First-principles data

Task: estimate the QSGW result for Mg2HfO4 in C2/m.
Answer: calculated E$_{g}$ (direct) 7.225 eV

Task: estimate the rev-vdW-DF2 result for CdI2-type HfS$_{2}$ (-0.75% biaxial strain in the (0001) plane).
Answer: calculated E$_{g}$ (direct) 1.781 eV